Calculated properties

Compound	Space group	Case	Theory	Result
magnesium telluride	P63/mmc	at 4 GPa	HSE12	E_onset (α = 10 μm⁻¹) 4.180 eV; reflectivity at 589 nm 18.80 %; refractive index n (λ = 589 nm) 2.531; absorption index k at 589 nm 0.001; refractive index n (λ = 193 nm) 2.203; absorption index k at 193 nm 2.587
Ca7Bi3O2	I4/mmm	+0.8% biaxial strain in the (001) plane	MS-PBEl	D(E) averaged from about 0.4 eV below to about 0.4 eV above E_F 0.375 states/eV per atom
Mg3Cd2BeSe6	P3m1	-	SG4	volume 25.2 Å³ per atom
MoSi2-type Ti2Pd	I4/mmm	+1.5% shear strain between [100] and [001]	DFT (PBEsol)	D(E) averaged from about 0.2 eV below to about 0.2 eV above E_F 0.621 states/eV per atom; average electron speed at the Fermi level 4.233 10⁵ m/s; strain-induced change in total energy 0.948 meV per atom; σ_shear 1.369 GPa